| Crystal | Case | Functional | Remark | Result |
|---|---|---|---|---|
| OH-covered amorphous SiO<sub>2</sub> (4.1 nm⁻²) | etch step (*O)SiF3 + HF(g) → *OH + SiF4(g) (HF breaking the last Si-O back bond; once the site has reacted with 2 HF), one Si at the site coordinated before the step to F at 1.56, 1.57 and 1.57 Å and O at 1.60 Å, 1.45 nm² simulation cell | transition-state theory on HSE06-D3(BJ)//r2SCAN+rVV10 | r2SCAN+rVV10 missed its lab check on barriers; a lower path may exist; one patch of a glass that a learned potential made; one site of one small amorphous model; the surface is metastable, as it has a lower form | log10(k/s⁻¹) from the adsorbed state at 25 °C -10.4; log10(k/s⁻¹) from the adsorbed state at 250 °C -0.7; log10(k/s⁻¹) from the adsorbed state at 600 °C 4.5 |
| otherwise uncovered (10-10) surface of GaN | reaction H* + H* → H2(g) (recombinative desorption) at two top atoms that face each other across a trough (Ga-H and N-H), surface supercell of 1.32 nm² | transition-state theory on r2SCAN+rVV10 | this method missed its lab check on barriers | log10(k/s⁻¹) at 700 °C 6.3; log10(k/s⁻¹) at 900 °C 7.4; log10(k/s⁻¹) at 1100 °C 8.3 |
| (111) surface of germanium with every outermost atom terminated by a single hydrogen atom | etch step (*Ge)GeCl3 → *GeCl + GeCl2(g) (GeCl2 leaving), in-plane cell area of 1.25 nm² | transition-state theory on rev-vdW-DF2//r2SCAN+rVV10 | r2SCAN+rVV10 missed its lab check on barriers | log10 of the barrier-crossing rate constant in s⁻¹ at 25 °C -2.3; log10 of the barrier-crossing rate constant in s⁻¹ at 250 °C 4.2; log10 of the barrier-crossing rate constant in s⁻¹ at 600 °C 7.7 |
| otherwise H-covered Si(001)-2×1 with rebonded SB steps | reaction SiH3Cl(g) → SiH2Cl* + H* (dissociative adsorption) at the two atoms of the upper terrace's last dimer (bare Si and bare Si), 4.73 nm² cell | transition-state theory on HSE06-D3(BJ)//r2SCAN+rVV10 with a ωB97M-V cluster correction | r2SCAN+rVV10 missed its lab check on barriers | log10(k/s⁻¹) from the adsorbed state at 800 °C 9.5; log10(k/s⁻¹) from the adsorbed state at 1000 °C 9.7 |
| amorphous Si3N4 with 4.3 NH2 and 4.3 NH per nm² | etch step (*N)2Si(OH)2 + H2O(g) + H2O(g) → (*N)Si(OH)3 + *NH + H2O(g) (H2O breaking the Si-N back bond, with a second H2O as the proton's relay; once the site has reacted with 1 H2O), at the Si that starts bonded to O at 1.65, O at 1.66, N at 1.74 and N at 1.74 Å, whose 1.74 Å bond breaks, 1.16 nm² cell | transition-state theory on HSE06-D3(BJ)//r2SCAN+rVV10 | r2SCAN+rVV10 missed its lab check on barriers; its edge-sharing tetrahedra may be unusually reactive; one patch of a glass that a learned potential made; one site of one small amorphous model; the surface is metastable, as it has a lower form | log10(k/s⁻¹) for barrier crossing from the adsorbed state at 25 °C -12.4; log10(k/s⁻¹) for barrier crossing from the adsorbed state at 250 °C -1.5; log10(k/s⁻¹) for barrier crossing from the adsorbed state at 600 °C 4.3 |
| 2×1-reconstructed silicon (001) surface passivated with hydrogen | reaction Ga(CH3)3(g) + H* → Ga(CH3)2* + CH4(g) (exchange with a surface group; the two bonds swap partners) at a surface Ge atom next to Si, simulation cell of area 2.36 nm² | transition-state theory on r2SCAN+rVV10 | not checked against measurements | log10(k/s⁻¹) from the adsorbed state at 800 °C 8.2; log10(k/s⁻¹) from the adsorbed state at 1000 °C 8.8 |
| otherwise bare GaAs(110) surface under −3.0% biaxial strain | reaction CH3* + H* → CH4(g) (recombinative desorption) at two bonded surface atoms (Ga-CH3 and As-H), surface supercell of 1.27 nm² | transition-state theory on r2SCAN+rVV10 | this method missed its lab check on barriers; a higher saddle may lie on the way | log10(k/s⁻¹) at 400 °C 2.1; log10(k/s⁻¹) at 550 °C 4.1; log10(k/s⁻¹) at 700 °C 5.5 |
| hydroxylated wurtzite ZnO(0001) with 5.6 bridging OH/nm² | reaction O-H* + O-InMe2* → (O)2InMe* + CH4 (later ligand exchange; following O-H* + InMe3 → O-InMe2* + CH4; the grafted In is bonded to one O and one OH of the surface), surface supercell of 1.08 nm² | transition-state theory on r2SCAN+rVV10 | this method missed its lab check on barriers; may be largely strain; the polar slab has an unscreened field | log10 of the rate constant in s⁻¹ from an intermediate at 100 °C 2.7; log10 of the rate constant in s⁻¹ from an intermediate at 200 °C 4.9; log10 of the rate constant in s⁻¹ from an intermediate at 300 °C 6.3; log10 of the rate constant in s⁻¹ from an intermediate at 400 °C 7.3 |